Relaxed structures from a DFT study of As substituting for Si at the coincidence interface of Si-terminated CoSi2(111) with N-terminated wurtzite AlN(000-1)

They can include metastable forms and reference structures, such as a clean host or a free molecule. Learned potentials proposed many of the starting structures, and made any amorphous part.

A periodic cell (Al52AsCo36N52Si71), relaxed in r2SCAN with the first 53 atoms held:
212
Lattice="11.2757 0 0 -5.6379 9.765 0 -1.1469 0.1713 22.6088" pbc="T T T"
Co 1.336 0.037 0.411
Co 5.09 0.062 0.425
Co 3.143 3.246 0.444
Co -0.554 3.274 0.433
Co -2.417 6.636 0.377
Co 5.113 6.554 0.401
Co 3.284 9.759 0.373
Co 6.971 3.286 0.582
Si -0.534 5.492 1.172
Si 3.195 5.456 1.185
Si 1.358 8.713 1.197
Si 5.07 2.213 1.343
Si 8.859 2.172 1.307
Si 6.989 5.485 1.274
Si 5.119 8.709 1.316
Si -2.42 8.757 1.317
Si 1.305 2.182 1.351
N 0.176 6.709 19.482
N 4.488 2.232 19.63
N 7.559 2.936 19.614
N -0.649 3.712 19.625
N 2.351 4.533 19.625
N 5.415 5.24 19.62
N -2.798 5.924 19.609
N 3.19 7.514 19.621
N -2.012 8.928 19.637
N 0.988 9.7 19.614
N 9.715 0.719 19.677
N 1.488 1.466 19.693
N -5.023 8.213 19.681
Al 6.229 1.706 20.177
Al 4.09 4 20.186
Al 7.144 4.7 20.184
Al -1.04 5.482 20.207
Al 1.856 6.281 20.202
Al -0.272 8.388 20.196
Al 3.259 0.918 20.273
Al -1.973 2.517 20.271
Al 1.117 3.248 20.291
Al 4.889 6.96 20.266
Al -3.301 7.631 20.295
Al 2.716 9.279 20.291
Al 0.179 0.21 20.4
Si 0.177 4.501 22.486
Si -5.459 7.832 22.547
Si 2.111 7.807 22.468
Si -1.71 7.852 22.473
Si -1.66 1.294 22.553
Si 2.057 1.276 22.568
Si 5.848 1.311 22.583
Si 3.943 4.515 22.59
Si -3.594 4.557 22.588
Co 0.189 6.721 22.59
Si 8.864 0.026 2.749
Si -2.421 6.574 2.744
Si 1.347 6.562 2.715
Si 1.339 0.033 2.789
Si 5.09 0.05 2.774
Si -0.536 3.269 2.773
Si 3.202 3.263 2.8
Si 5.096 6.562 2.754
Si 6.972 3.274 2.852
Co -0.511 5.479 3.434
Co 3.198 5.47 3.446
Co 6.969 5.49 3.523
Co 1.334 8.718 3.478
Co 1.324 2.173 3.625
Co 5.079 2.181 3.635
Co 8.879 2.163 3.579
Co -2.415 8.728 3.577
Co 5.087 8.732 3.586
Si -2.403 4.385 4.185
Si 1.339 4.373 4.295
Si 5.077 4.395 4.287
Si -0.531 7.635 4.302
Si 3.199 7.628 4.314
Si -4.307 7.659 4.334
Si -0.54 1.104 4.441
Si 6.99 1.099 4.378
Si 3.198 1.105 4.457
Si -0.504 5.485 5.731
Si 3.188 5.47 5.738
Si 8.886 2.155 5.848
Si 6.951 5.534 5.774
Si -2.387 8.712 5.842
Si 1.344 8.719 5.798
Si 1.333 2.169 5.897
Si 5.088 2.17 5.893
Si 5.032 8.763 5.872
Co -2.422 4.419 6.426
Co 1.356 4.396 6.611
Co 5.071 4.432 6.611
Co -0.498 7.608 6.639
Co 3.151 7.606 6.617
Co -4.321 7.731 6.67
Co 7.056 1.105 6.799
Co 3.202 1.073 6.878
Co -0.57 1.11 6.965
Si 7.003 3.344 7.087
Si -0.564 3.377 7.133
Si 5.06 6.596 7.149
Si -2.44 6.539 7.157
Si 3.2 3.286 7.263
Si -0.498 9.773 7.285
Si 1.32 6.479 7.466
Si 3.194 9.618 7.574
As -4.3 9.771 7.823
Si -2.423 4.141 8.72
Si 5.197 3.753 8.785
Si 1.425 4.223 8.9
Si 3.196 7.249 8.871
Si -4.492 7.316 8.938
Si -0.635 7.286 8.903
Si 6.93 0.54 9.029
Co 7.129 2.762 9.234
Si -0.84 0.731 9.264
Co -0.538 3.048 9.304
Co 5.054 5.915 9.261
Co 3.383 2.563 9.409
Co -2.554 6.255 9.373
Co -0.963 9.54 9.456
Co 1.452 6.277 10.068
Co 2.918 9.112 10.149
Si 6.992 4.901 10.184
Si 5.437 1.801 10.335
Si -0.723 5.204 10.281
Co -4.77 9.553 10.273
Si 8.929 2.163 10.352
Si 1.213 2.333 10.421
Si 3.549 4.585 10.356
Si 4.932 7.799 10.489
Si -2.876 8.141 10.479
Si 0.645 8.425 10.524
Si 2.994 0.745 10.607
N 7.059 4.792 12.045
N 6.036 1.768 12.121
N 9.166 2.386 12.133
N 3.963 4.136 12.131
N -1.034 5.358 12.103
N 1.085 3.039 12.151
N 1.903 6.202 12.202
N 4.961 7.152 12.194
N -0.079 8.47 12.22
N 2.765 9.257 12.238
N 0.236 0.187 12.291
N -3.11 7.764 12.253
N 3.214 0.934 12.388
Al 7.429 2.996 12.643
Al -2.795 5.943 12.634
Al 9.754 0.636 12.739
Al -0.689 3.578 12.662
Al 5.328 5.346 12.667
Al 3.151 7.508 12.74
Al 4.386 2.338 12.803
Al 2.237 4.476 12.772
Al 0.228 6.674 12.751
Al -4.918 8.273 12.816
Al 1.092 9.827 12.8
Al 1.472 1.371 12.933
Al -1.821 8.989 12.863
N 7.518 2.978 14.57
N -0.688 3.668 14.579
N 5.368 5.249 14.59
N -2.844 5.946 14.565
N 9.739 0.707 14.658
N 4.484 2.271 14.684
N 2.307 4.451 14.662
N 0.162 6.711 14.65
N 3.21 7.48 14.657
N -4.978 8.211 14.702
N -1.941 8.976 14.72
N 1.044 9.778 14.68
N 1.484 1.448 14.779
Al -2.009 2.451 15.206
Al 7.107 4.73 15.189
Al -1.127 5.426 15.186
Al 1.914 6.223 15.217
Al 4.951 6.992 15.24
Al 2.789 9.241 15.239
Al 0.176 0.191 15.299
Al 3.227 0.966 15.301
Al 6.228 1.755 15.25
Al 1.028 3.202 15.282
Al 4.061 4.016 15.253
Al -3.253 7.694 15.251
Al -0.22 8.475 15.259
N 6.237 1.728 17.145
N -1.991 2.461 17.118
N 4.08 3.994 17.149
N 7.119 4.716 17.103
N -1.123 5.436 17.077
N 1.925 6.23 17.103
N 4.95 6.984 17.143
N -3.283 7.698 17.147
N -0.252 8.475 17.13
N 2.777 9.244 17.14
N 0.176 0.202 17.192
N 3.217 0.956 17.187
N 1.05 3.215 17.168
Al 0.177 6.706 17.631
Al 4.5 2.23 17.736
Al 7.558 2.962 17.714
Al -0.685 3.706 17.728
Al 2.338 4.495 17.729
Al 5.395 5.24 17.722
Al -2.833 5.949 17.711
Al 3.208 7.493 17.719
Al -1.99 8.953 17.738
Al 1.037 9.722 17.719
Al 9.719 0.712 17.767
Al 1.475 1.457 17.782
Al -5.017 8.218 17.771

A periodic cell (Al52AsCo36N52Si71), relaxed in r2SCAN with the first 53 atoms held:
212
Lattice="11.2757 0 0 -5.6379 9.765 0 -1.1469 0.1713 22.6088" pbc="T T T"
Co 1.336 0.037 0.411
Co 5.09 0.062 0.425
Co 3.143 3.246 0.444
Co -0.554 3.274 0.433
Co -2.417 6.636 0.377
Co 5.113 6.554 0.401
Co 3.284 9.759 0.373
Co 6.971 3.286 0.582
Si -0.534 5.492 1.172
Si 3.195 5.456 1.185
Si 1.358 8.713 1.197
Si 5.07 2.213 1.343
Si 8.859 2.172 1.307
Si 6.989 5.485 1.274
Si 5.119 8.709 1.316
Si -2.42 8.757 1.317
Si 1.305 2.182 1.351
N 0.176 6.709 19.482
N 4.488 2.232 19.63
N 7.559 2.936 19.614
N -0.649 3.712 19.625
N 2.351 4.533 19.625
N 5.415 5.24 19.62
N -2.798 5.924 19.609
N 3.19 7.514 19.621
N -2.012 8.928 19.637
N 0.988 9.7 19.614
N 9.715 0.719 19.677
N 1.488 1.466 19.693
N -5.023 8.213 19.681
Al 6.229 1.706 20.177
Al 4.09 4 20.186
Al 7.144 4.7 20.184
Al -1.04 5.482 20.207
Al 1.856 6.281 20.202
Al -0.272 8.388 20.196
Al 3.259 0.918 20.273
Al -1.973 2.517 20.271
Al 1.117 3.248 20.291
Al 4.889 6.96 20.266
Al -3.301 7.631 20.295
Al 2.716 9.279 20.291
Al 0.179 0.21 20.4
Si 0.177 4.501 22.486
Si -5.459 7.832 22.547
Si 2.111 7.807 22.468
Si -1.71 7.852 22.473
Si -1.66 1.294 22.553
Si 2.057 1.276 22.568
Si 5.848 1.311 22.583
Si 3.943 4.515 22.59
Si -3.594 4.557 22.588
Co 0.189 6.721 22.59
Si 8.868 0.022 2.747
Si -2.421 6.576 2.745
Si 1.35 6.558 2.714
Si 1.339 0.034 2.791
Si 5.088 0.047 2.775
Si -0.531 3.262 2.775
Si 3.201 3.255 2.803
Si 6.971 3.268 2.846
Si 5.094 6.561 2.754
Co -0.506 5.475 3.429
Co 3.198 5.463 3.445
Co 6.967 5.482 3.511
Co 1.336 8.713 3.471
Co 1.325 2.169 3.643
Co 5.082 2.176 3.632
Co 8.876 2.159 3.571
Co -2.419 8.733 3.583
Co 5.09 8.731 3.588
Si -2.402 4.384 4.16
Si 1.342 4.368 4.302
Si 5.078 4.388 4.284
Si -4.306 7.649 4.322
Si -0.536 7.635 4.291
Si 3.204 7.622 4.304
Si -0.541 1.101 4.44
Si 6.989 1.092 4.371
Si 3.202 1.105 4.466
Si -0.497 5.482 5.721
Si 3.194 5.454 5.735
Si 8.883 2.149 5.831
Si 6.953 5.513 5.757
Si 1.342 8.704 5.783
Si 1.339 2.124 5.943
Si 5.094 2.162 5.891
Si -2.42 8.729 5.872
Si 5.071 8.769 5.889
Co -2.417 4.408 6.392
Co 1.36 4.389 6.63
Co 5.081 4.415 6.609
Co -0.503 7.609 6.61
Co 3.166 7.592 6.595
Co -4.316 7.692 6.647
Co 7.064 1.093 6.794
Co 3.203 1.064 6.891
Co -0.575 1.108 6.95
Si 7.02 3.331 7.078
Si -0.571 3.377 7.112
Si -2.433 6.526 7.136
Si 5.068 6.579 7.133
Si 3.209 3.275 7.278
Si -0.498 9.765 7.282
Si 1.306 6.504 7.439
Si 3.164 9.593 7.519
Si -4.288 9.742 7.687
Si -2.407 4.192 8.676
Si 5.245 3.725 8.766
Si 3.212 7.199 8.84
Si 1.444 4.317 8.91
Si -0.682 7.34 8.872
Si -4.522 7.447 8.913
Si 6.932 0.513 9.024
Co 7.177 2.744 9.234
Co 5.088 5.883 9.24
As 10.375 0.75 9.266
Co -0.488 3.15 9.316
Co 3.458 2.522 9.412
Co -2.598 6.288 9.355
Co -1.013 9.587 9.446
Co 1.412 6.36 10.047
Si 7.009 4.902 10.188
Co 2.822 8.96 10.155
Co -4.794 9.495 10.216
Si 5.479 1.8 10.342
Si -0.745 5.273 10.278
Si 8.981 2.338 10.364
Si 1.285 2.433 10.42
Si 3.619 4.537 10.354
Si 4.901 7.713 10.509
Si -2.915 8.149 10.493
Si 0.573 8.458 10.53
Si 2.936 0.735 10.596
N 6.043 1.769 12.126
N 9.187 2.411 12.137
N 3.975 4.136 12.135
N 7.065 4.788 12.053
N -1.04 5.382 12.104
N 1.103 3.068 12.158
N 1.898 6.215 12.198
N 4.961 7.133 12.22
N -0.101 8.483 12.233
N 2.761 9.265 12.243
N 0.221 0.197 12.28
N -3.123 7.768 12.266
N 3.194 0.935 12.377
Al -2.8 5.953 12.643
Al 9.75 0.642 12.74
Al 7.432 2.997 12.654
Al -0.671 3.608 12.668
Al 5.339 5.338 12.687
Al 3.145 7.516 12.741
Al 4.381 2.329 12.797
Al 2.251 4.5 12.775
Al 0.227 6.688 12.755
Al -4.93 8.285 12.812
Al 1.092 9.826 12.805
Al 1.457 1.379 12.926
Al -1.839 8.997 12.868
N 7.521 2.979 14.575
N -0.684 3.68 14.581
N 5.371 5.248 14.602
N -2.846 5.95 14.572
N 9.734 0.716 14.657
N 4.481 2.271 14.679
N 2.313 4.46 14.664
N 0.162 6.718 14.654
N 3.209 7.485 14.661
N -4.984 8.219 14.701
N -1.947 8.983 14.725
N 1.041 9.781 14.684
N 1.478 1.456 14.774
Al -2.006 2.458 15.208
Al 7.11 4.733 15.197
Al -1.127 5.436 15.19
Al 1.914 6.231 15.221
Al 4.95 6.996 15.24
Al 2.787 9.246 15.239
Al 0.173 0.198 15.298
Al 3.221 0.971 15.3
Al 6.226 1.757 15.252
Al 1.032 3.21 15.281
Al 4.063 4.016 15.256
Al -3.259 7.701 15.252
Al -0.225 8.481 15.261
N 6.236 1.731 17.146
N -1.99 2.465 17.119
N 7.12 4.718 17.108
N -1.123 5.439 17.08
N 1.925 6.233 17.106
N 4.949 6.986 17.144
N -3.285 7.7 17.148
N -0.254 8.478 17.131
N 2.777 9.247 17.141
N 0.175 0.206 17.191
N 3.214 0.959 17.186
N 1.05 3.219 17.168
N 4.08 3.995 17.151
Al 0.177 6.71 17.632
Al 4.499 2.231 17.738
Al 7.558 2.964 17.716
Al -0.684 3.71 17.728
Al 2.338 4.498 17.73
Al 5.394 5.242 17.722
Al -2.834 5.952 17.713
Al 3.208 7.496 17.719
Al -1.993 8.956 17.738
Al 1.036 9.724 17.72
Al 9.719 0.715 17.767
Al 1.474 1.46 17.782
Al -5.019 8.221 17.771

A periodic cell (Al52AsCo36N52Si71), relaxed in r2SCAN with the first 53 atoms held:
212
Lattice="11.2757 0 0 -5.6379 9.765 0 -1.1469 0.1713 22.6088" pbc="T T T"
Co 1.336 0.037 0.411
Co 5.09 0.062 0.425
Co 3.143 3.246 0.444
Co -0.554 3.274 0.433
Co -2.417 6.636 0.377
Co 5.113 6.554 0.401
Co 3.284 9.759 0.373
Co 6.971 3.286 0.582
Si -0.534 5.492 1.172
Si 3.195 5.456 1.185
Si 1.358 8.713 1.197
Si 5.07 2.213 1.343
Si 8.859 2.172 1.307
Si 6.989 5.485 1.274
Si 5.119 8.709 1.316
Si -2.42 8.757 1.317
Si 1.305 2.182 1.351
N 0.176 6.709 19.482
N 4.488 2.232 19.63
N 7.559 2.936 19.614
N -0.649 3.712 19.625
N 2.351 4.533 19.625
N 5.415 5.24 19.62
N -2.798 5.924 19.609
N 3.19 7.514 19.621
N -2.012 8.928 19.637
N 0.988 9.7 19.614
N 9.715 0.719 19.677
N 1.488 1.466 19.693
N -5.023 8.213 19.681
Al 6.229 1.706 20.177
Al 4.09 4 20.186
Al 7.144 4.7 20.184
Al -1.04 5.482 20.207
Al 1.856 6.281 20.202
Al -0.272 8.388 20.196
Al 3.259 0.918 20.273
Al -1.973 2.517 20.271
Al 1.117 3.248 20.291
Al 4.889 6.96 20.266
Al -3.301 7.631 20.295
Al 2.716 9.279 20.291
Al 0.179 0.21 20.4
Si 0.177 4.501 22.486
Si -5.459 7.832 22.547
Si 2.111 7.807 22.468
Si -1.71 7.852 22.473
Si -1.66 1.294 22.553
Si 2.057 1.276 22.568
Si 5.848 1.311 22.583
Si 3.943 4.515 22.59
Si -3.594 4.557 22.588
Co 0.189 6.721 22.59
Si 8.871 0.028 2.749
Si -2.42 6.576 2.743
Si 1.353 6.564 2.719
Si 1.338 0.039 2.788
Si 5.094 0.05 2.775
Si -0.529 3.265 2.775
Si 3.213 3.272 2.799
Si 6.973 3.273 2.847
Si 5.1 6.566 2.754
Co -0.507 5.476 3.424
Co 3.205 5.483 3.457
Co 6.971 5.486 3.515
Co 1.347 8.719 3.481
Co 1.345 2.183 3.62
Co 5.087 2.18 3.636
Co 8.874 2.166 3.573
Co -2.421 8.738 3.57
Co 5.089 8.734 3.591
Si -2.398 4.386 4.177
Si 1.349 4.378 4.293
Si 5.081 4.393 4.288
Si -0.535 7.642 4.266
Si 3.209 7.641 4.341
Si -4.302 7.654 4.319
Si -0.528 1.119 4.415
Si 6.995 1.098 4.382
Si 3.208 1.108 4.458
Si -0.498 5.487 5.713
Si 8.891 2.158 5.837
Si 3.204 5.489 5.752
Si 6.952 5.517 5.759
Si 1.355 8.719 5.808
Si 1.372 2.164 5.902
Si 5.096 2.158 5.896
Si -2.424 8.745 5.851
Si 5.074 8.788 5.889
Co -2.421 4.417 6.419
Co 1.389 4.411 6.607
Co 5.077 4.419 6.614
Co -0.519 7.625 6.553
Co -4.319 7.708 6.645
Co 3.173 7.631 6.661
Co 7.066 1.088 6.821
Co -0.517 1.166 6.85
Co 3.201 1.06 6.906
Si 7.025 3.328 7.078
Si -0.547 3.412 7.11
Si -2.431 6.539 7.111
Si 5.087 6.575 7.135
Si 3.207 3.274 7.276
Si -0.493 9.751 7.291
Si 1.256 6.514 7.413
Si 3.288 9.708 7.54
Si -4.315 9.757 7.658
Si 5.244 3.695 8.739
Si -2.418 4.134 8.733
Si -0.75 7.337 8.809
Si 1.455 4.288 8.896
Si -4.558 7.414 8.887
As 3.125 7.268 9.007
Si 7.01 0.5 9.069
Si -0.611 0.901 9.088
Co 7.161 2.729 9.224
Co -0.503 3.138 9.291
Co 5.034 5.85 9.278
Co -2.659 6.265 9.324
Co 3.432 2.482 9.407
Co -1.065 9.605 9.446
Co 1.142 6.393 9.897
Co 3.366 9.436 10.036
Si 6.974 4.876 10.183
Si 5.479 1.785 10.337
Si 8.997 2.099 10.332
Si -0.818 5.278 10.285
Co -4.919 9.473 10.347
Si 1.218 2.408 10.419
Si 3.687 4.409 10.401
Si 4.979 7.679 10.546
Si -2.941 8.126 10.466
Si 0.413 8.433 10.526
Si 2.871 0.72 10.597
N 7.045 4.775 12.05
N 6.037 1.752 12.122
N 9.181 2.391 12.125
N -1.079 5.366 12.115
N 1.077 3.055 12.153
N 3.975 4.088 12.171
N 1.901 6.202 12.176
N 4.942 7.109 12.242
N -3.141 7.757 12.247
N -0.124 8.473 12.245
N 2.768 9.249 12.192
N 0.221 0.181 12.334
N 3.174 0.921 12.373
Al 7.44 2.983 12.633
Al -2.823 5.939 12.648
Al 9.736 0.634 12.736
Al -0.703 3.591 12.66
Al 5.328 5.314 12.705
Al 0.222 6.661 12.731
Al 3.125 7.506 12.741
Al 4.38 2.292 12.813
Al 2.233 4.487 12.767
Al -4.941 8.264 12.841
Al 1.102 9.811 12.785
Al 1.449 1.381 12.943
Al -1.865 8.985 12.873
N 7.515 2.97 14.566
N -0.694 3.67 14.58
N 5.361 5.235 14.612
N -2.86 5.944 14.575
N 0.155 6.706 14.64
N 9.726 0.706 14.661
N 4.476 2.25 14.688
N 2.304 4.449 14.658
N 3.199 7.48 14.659
N -4.991 8.203 14.72
N -1.96 8.97 14.727
N 1.041 9.767 14.668
N 1.474 1.451 14.787
Al 6.227 1.744 15.246
Al -2.013 2.449 15.205
Al 7.103 4.719 15.198
Al -1.135 5.427 15.182
Al 1.904 6.221 15.213
Al 4.938 6.984 15.247
Al 2.783 9.239 15.241
Al 0.164 0.191 15.3
Al 3.214 0.959 15.311
Al 1.021 3.205 15.284
Al 4.053 4.001 15.256
Al -3.266 7.688 15.265
Al -0.229 8.469 15.25
N 6.235 1.723 17.143
N -1.994 2.46 17.119
N 7.116 4.711 17.109
N -1.127 5.435 17.076
N 1.92 6.227 17.102
N 4.942 6.98 17.148
N -0.257 8.472 17.124
N 2.772 9.241 17.142
N 0.171 0.201 17.193
N 3.211 0.952 17.193
N 1.046 3.216 17.17
N 4.074 3.987 17.151
N -3.289 7.694 17.156
Al 0.173 6.705 17.63
Al 4.497 2.225 17.737
Al 7.555 2.957 17.715
Al -0.689 3.706 17.727
Al 2.334 4.494 17.73
Al 5.39 5.236 17.722
Al -2.837 5.945 17.713
Al 3.202 7.49 17.72
Al -1.994 8.95 17.739
Al 1.032 9.718 17.719
Al 9.715 0.711 17.767
Al 1.469 1.456 17.783
Al -5.024 8.216 17.772

A periodic cell (Al52AsCo36N52Si71), relaxed in r2SCAN with the first 53 atoms held:
212
Lattice="11.2757 0 0 -5.6379 9.765 0 -1.1469 0.1713 22.6088" pbc="T T T"
Co 1.336 0.037 0.411
Co 5.09 0.062 0.425
Co 3.143 3.246 0.444
Co -0.554 3.274 0.433
Co -2.417 6.636 0.377
Co 5.113 6.554 0.401
Co 3.284 9.759 0.373
Co 6.971 3.286 0.582
Si -0.534 5.492 1.172
Si 3.195 5.456 1.185
Si 1.358 8.713 1.197
Si 5.07 2.213 1.343
Si 8.859 2.172 1.307
Si 6.989 5.485 1.274
Si 5.119 8.709 1.316
Si -2.42 8.757 1.317
Si 1.305 2.182 1.351
N 0.176 6.709 19.482
N 4.488 2.232 19.63
N 7.559 2.936 19.614
N -0.649 3.712 19.625
N 2.351 4.533 19.625
N 5.415 5.24 19.62
N -2.798 5.924 19.609
N 3.19 7.514 19.621
N -2.012 8.928 19.637
N 0.988 9.7 19.614
N 9.715 0.719 19.677
N 1.488 1.466 19.693
N -5.023 8.213 19.681
Al 6.229 1.706 20.177
Al 4.09 4 20.186
Al 7.144 4.7 20.184
Al -1.04 5.482 20.207
Al 1.856 6.281 20.202
Al -0.272 8.388 20.196
Al 3.259 0.918 20.273
Al -1.973 2.517 20.271
Al 1.117 3.248 20.291
Al 4.889 6.96 20.266
Al -3.301 7.631 20.295
Al 2.716 9.279 20.291
Al 0.179 0.21 20.4
Si 0.177 4.501 22.486
Si -5.459 7.832 22.547
Si 2.111 7.807 22.468
Si -1.71 7.852 22.473
Si -1.66 1.294 22.553
Si 2.057 1.276 22.568
Si 5.848 1.311 22.583
Si 3.943 4.515 22.59
Si -3.594 4.557 22.588
Co 0.189 6.721 22.59
Si 8.87 0.022 2.746
Si -2.426 6.578 2.744
Si 1.347 6.559 2.711
Si 1.333 0.036 2.789
Si 5.085 0.046 2.774
Si -0.532 3.263 2.774
Si 3.197 3.258 2.802
Si 6.966 3.271 2.846
Si 5.092 6.564 2.753
Co -0.51 5.476 3.426
Co 3.193 5.469 3.445
Co 6.963 5.488 3.514
Co 1.339 8.713 3.469
Co 1.323 2.171 3.642
Co 5.076 2.175 3.63
Co 8.872 2.161 3.565
Co -2.429 8.736 3.578
Co 5.089 8.731 3.594
Si -2.405 4.384 4.155
Si 1.338 4.371 4.301
Si 5.073 4.392 4.269
Si -0.539 7.64 4.265
Si 3.203 7.627 4.314
Si -4.311 7.655 4.341
Si -0.548 1.102 4.438
Si 6.989 1.091 4.363
Si 3.19 1.104 4.465
Si -0.505 5.488 5.72
Si 3.184 5.47 5.736
Si 8.873 2.147 5.821
Si 6.937 5.525 5.762
Si 1.344 8.711 5.79
Si 1.325 2.125 5.943
Si 5.091 2.148 5.882
Si -2.449 8.737 5.863
Si 5.064 8.775 5.903
Co -2.432 4.414 6.384
Co 1.354 4.398 6.61
Co 5.065 4.418 6.583
Co -0.533 7.631 6.555
Co 3.165 7.602 6.613
Co -4.328 7.699 6.687
Co 7.059 1.088 6.782
Co -0.595 1.117 6.944
Co 3.173 1.053 6.911
Si 7.018 3.327 7.053
Si -0.595 3.374 7.091
Si -2.428 6.527 7.118
Si 3.219 3.254 7.235
Si 5.053 6.577 7.164
Si -0.51 9.76 7.27
Si 1.268 6.559 7.395
Si 3.195 9.604 7.59
Si -4.35 9.758 7.744
Si 5.257 3.728 8.697
Si -2.423 4.174 8.688
Si -0.728 7.369 8.841
As 1.487 4.271 8.946
Si 3.16 7.24 8.89
Si -4.568 7.453 8.946
Si 6.924 0.553 9.009
Si -0.778 0.765 9.203
Co 7.162 2.768 9.217
Co -0.536 3.089 9.285
Co 5.029 5.885 9.298
Co -2.654 6.288 9.329
Co 3.449 2.547 9.428
Co -1.02 9.621 9.435
Co 1.186 6.46 9.883
Co 2.924 9.15 10.133
Si 6.987 4.896 10.192
Si 5.476 1.824 10.344
Si 8.955 2.161 10.336
Si -0.841 5.293 10.28
Co -4.806 9.515 10.27
Si 1.174 2.311 10.431
Si 3.841 4.412 10.468
Si 4.889 7.776 10.512
Si -2.895 8.151 10.471
Si 0.544 8.5 10.511
Si 2.946 0.748 10.601
N 6.053 1.768 12.128
N 9.178 2.389 12.123
N 1.085 3.048 12.143
N 7.067 4.791 12.059
N -1.061 5.376 12.108
N 4.019 4.103 12.219
N 1.914 6.193 12.166
N 4.959 7.146 12.218
N -0.093 8.49 12.228
N 2.767 9.256 12.231
N 0.232 0.199 12.302
N -3.115 7.772 12.251
N 3.204 0.939 12.384
Al 7.445 2.997 12.648
Al 9.751 0.639 12.739
Al -0.691 3.594 12.651
Al 5.362 5.358 12.719
Al -2.803 5.957 12.651
Al 0.241 6.679 12.719
Al 3.14 7.501 12.736
Al 4.408 2.3 12.84
Al 2.245 4.484 12.763
Al -4.923 8.283 12.817
Al 1.102 9.825 12.804
Al 1.469 1.38 12.944
Al -1.833 8.994 12.869
N 7.524 2.979 14.576
N -0.684 3.675 14.573
N 5.379 5.254 14.621
N -2.846 5.952 14.576
N 0.167 6.714 14.632
N 9.737 0.711 14.66
N 4.492 2.259 14.707
N 2.314 4.451 14.655
N 3.21 7.482 14.657
N -4.978 8.216 14.705
N -1.944 8.979 14.726
N 1.049 9.778 14.682
N 1.486 1.455 14.786
Al -2.002 2.455 15.207
Al 7.117 4.73 15.205
Al -1.122 5.434 15.179
Al 1.914 6.225 15.21
Al 4.951 7 15.249
Al 2.792 9.241 15.241
Al 0.175 0.196 15.3
Al 3.226 0.964 15.315
Al 6.239 1.752 15.261
Al 1.03 3.209 15.281
Al 4.065 4.014 15.258
Al -3.255 7.699 15.258
Al -0.218 8.474 15.254
N -1.988 2.464 17.119
N 7.123 4.716 17.113
N -1.12 5.439 17.073
N 1.926 6.231 17.099
N 4.95 6.987 17.149
N -0.251 8.474 17.127
N 2.779 9.244 17.142
N 0.177 0.205 17.193
N 3.216 0.955 17.195
N 6.242 1.727 17.152
N 1.051 3.219 17.168
N 4.08 3.994 17.152
N -3.283 7.699 17.152
Al 0.179 6.707 17.63
Al 4.502 2.23 17.738
Al 7.562 2.962 17.719
Al -0.683 3.709 17.727
Al 2.339 4.497 17.73
Al 5.396 5.242 17.723
Al -2.83 5.951 17.713
Al 3.207 7.493 17.719
Al -1.989 8.953 17.74
Al 1.038 9.721 17.721
Al 9.72 0.714 17.768
Al 1.475 1.46 17.784
Al -5.017 8.221 17.774
